{"compound": "Mo", "space_group": "Im-3m", "observed": "cohesive energy = 6.82 eV per atom (bcc)", "method": "rev-vdW-DF2", "cohesive energy [eV atom⁻¹]": 6.76}
{"compound": "Pb", "space_group": "Fm3̄m", "observed": "cohesive energy = 2.03 eV per atom (0 K)", "method": "RPBE", "cohesive energy [eV atom⁻¹]": 2.50}
{"compound": "Ti", "space_group": "P6₃/mmc", "observed": "Ti (hcp, P63/mmc): cohesive energy = 468.92 kJ/mol", "method": "r2SCAN+rVV10", "cohesive energy [eV atom⁻¹]": 4.87}
{"compound": "Ir", "space_group": "Fm3̄m", "observed": "Ir (fcc, Fm-3m): cohesive energy = 6.93 eV per atom (0 K)", "method": "RPBE", "cohesive energy [eV atom⁻¹]": 6.53}